DFT (r2SCAN) run on AsGe₃LaRh₆ (space group P6̄m2) finished: C_abs/V of a small sphere in water (400–700 nm) = 13 μm²/μm³, C_abs/V of a small sphere in water (700–1350 nm) = 4.3 μm²/μm³
DFT (r2SCAN) run on F₆KOsRb (space group P312) finished: ΔHf = -2.47 eV atom⁻¹
DFT (r2SCAN) run on CoIrMnW (space group Pmmm) finished: Drude plasma energy ħΩ_p = 5.12 eV, Fermi-surface rms average of vF = 5.41 ×10⁵ m/s, figure of merit ρ0λ = 10.7 ×10⁻¹⁶ Ω m², lowest free-carrier plasma energy = 4.82 eV, ωp,max = 5.62 eV, resistivity × MFP along the best axis = 8.59 ×10⁻¹⁶ Ω m²
DFT (r2SCAN) run on CoPZr (space group P2₁/m) finished: Drude plasma energy ħΩ_p = 1.86 eV, Fermi-surface rms average of vF = 2.27 ×10⁵ m/s, figure of merit ρ0λ = 34.2 ×10⁻¹⁶ Ω m², lowest free-carrier plasma energy = 1.45 eV, ωp,max = 2.45 eV, resistivity × MFP along the best axis = 21.4 ×10⁻¹⁶ Ω m²
DFT (r2SCAN) run on Ag₂Cr₂S₆V (space group C2/m) finished: S 3p electron count per atom (filled states) = 4.7, mean energy of the filled sulfur 3p states measured from the valence band edge = -3.09 eV
DFT (r2SCAN) run on MgPd4Zn8 (space group I4/mmm) finished: ΔHf = -0.36 eV atom⁻¹
r²SCAN+U shifted to the HSE06 gap run on Y2ZnMnO6 (space group P21/c) finished: direct optical absorption onset E_onset at 1 μm⁻¹ = 3.84 eV, computed absorption edge offset above Eg = 0.28 eV, direct optical absorption onset E_onset at 10 μm⁻¹ = 4.00 eV, absorption coefficient at 589 nm from direct transitions = 0.00 per μm, ideal solar cell efficiency for a 0.5 μm thick absorber with direct absorption only = 0.2 %
DFT (r2SCAN) run on Ti4Zn3Sn (space group Pmma) finished: mean atomic volume = 16.4 Å³/atom
hybrid DFT (HSE06) run on Cl₆MnSn₂ (space group P4₂/mnm) finished: largest sphere-integrated Mn moment magnitude = 4.50 μB
r²SCAN + SOC run on Ba(BrO₃)₂·H₂O (space group C2/c) finished: hole-band spin splitting = 0.00 meV, valence-band spin-splitting constant = 0.00 eV Å, magnitude of the conduction-band spin splitting = 0.00 meV, k-linear conduction-band spin-splitting coefficient = 0.00 eV Å
DFT (r2SCAN) run on Mg₂Tl (space group P6̄2m) finished: Drude plasma energy ħΩ_p = 5.21 eV, Fermi-surface rms average of vF = 8.42 ×10⁵ m/s, figure of merit ρ0λ = 16.6 ×10⁻¹⁶ Ω m², lowest free-carrier plasma energy = 4.19 eV, ωp,max = 6.81 eV, resistivity × MFP along the best axis = 11.1 ×10⁻¹⁶ Ω m²
DFT (r2SCAN) run on BiMg₄NSb (space group Cmcm) finished: mean atomic volume = 19.8 Å³/atom